1. MnFe₂B (No. 82), (100) surface plane, 8.3 Å thick film: DFT-r2SCAN total magnetic moment per atom 2.0 μB per atom
2. TiV₄Mo₃ (No. 123), neutral titanium-on-vanadium antisite defect, 32-atom supercell, elemental reference states: DFT-PBEsol formation energy 0.2 eV